Simulation summary

At the PBEsol level, CaRh<sub>3</sub>B<sub>2</sub> [No. 191] (r2SCAN-relaxed structure) shows a resistivity–mean free path product for transport along a, constant-λ approximation of 27.9 ×10⁻¹⁶ Ω m², a ρλ along the c axis at constant λ of 16.3 ×10⁻¹⁶ Ω m² and a product of bulk resistivity and electron mean free path ρ<sub>0λ</sub> (constant λ, conductivity averaged over directions) of 22.6 ×10⁻¹⁶ Ω m².